DFT results

## La4PdAg3 (P4/mmm), (110) surface, 7.9 Å film
AM05 results
work function: 2.23 eV

## InGaSeTe (P6_3mc)
rVV10 results
shear modulus (Hill average): 13.41 GPa
Young's modulus (Hill average): 34.46 GPa
elastic constant C11: 60.31 GPa
elastic constant C12: 16.83 GPa
elastic constant C13: 13.74 GPa
elastic constant C33: 37.69 GPa

## C15 TaV2, Ga dopant on a vanadium site (Ga_V), 1 of 16 replaced
PET-OMAD-S (machine-learned potential) results
substitution energy: -0.49 eV

## CoCu2Al4 (R-3m)
DFT-PBEsol results
bulk modulus: 124 GPa

## Ca3Fe3Si2SbO14 (P321), neutral Si-on-Fe antisite, 46-atom cell
PBE0-1/3 results
remark: not the ground state
calculated widest gap near the Fermi level: 3.716 eV
calculated gap between filled and empty levels: 1.140 eV
net spin moment of the cell: 24 μB
largest spin moment on one atom: 4.075 μB

## Hf3SnS8 (P2/m), two-dimensional (2D) nanosheet, 1-layer
rev-vdW-DF2 results
ionization energy: 6.69 eV

## Ta2Mo2CN (P-3m1)
DFT-HSE06 results
density of states within about 0.4 eV of the Fermi level: 0.430 states/eV per atom

## ZrNbGa (I4/mmm)
SevenNet-0 (machine-learned potential) results
bulk modulus: 109 GPa

## thallium(I) trithiocarbonate (C2/c)
LAK results
remark: doubtful: it includes the strain energy of another functional's geometry
energy of formation: -0.27 eV/atom
measured: Tl2CS3 (phase not stated): formation enthalpy = -87.9 kJ/mol (298 K)

## In2Al3P5 (Cm)
DFT-r2SCAN results
lattice constant a: 6.906 Å
lattice constant b: 3.987 Å
lattice constant c: 16.49 Å

## HfTiN (P3m1)
DFT-PBEsol results
calculated band gap: 0.00 eV

## Sc3InN4 (I4/mmm), Sn substituting for In, 1 in 4
DFT (LDA) results
remark: doubtful: it includes the strain energy of another functional's geometry
substitution energy: 0.45 eV